DFT results

r2SCAN gives GaTaO4 in Pnc2 a highest phonon frequency of 869 cm-1, a mean phonon frequency of 385 cm-1, a Debye temperature of the mean phonon frequency of 738 K, a widest phonon gap of 0 cm-1, a zero point energy of 71.5 meV/atom and an isochoric specific heat at 298 K of 0.352 J/(g K).